Formula & Symmetry & Case & Method & Strain along the (001) plane normal [%] \\
\hline
Ba$_2$MgF$_6$ & I4/mmm & -0.75% biaxial strain in the (001) plane & r²SCAN & 0.762 \\